SCAN run on rock-salt NbN finished: D(E) averaged from about 0.2 eV below to about 0.2 eV above EF = 0.452 states/eV per atom, avg. Fermi velocity vF = 8.702 10⁵ m/s
LDA run on TlScS2 (space group P63/mmc), +2% biaxial strain in the (0001) plane, other dimensions held finished: theoretical minimum direct energy gap = 1.431 eV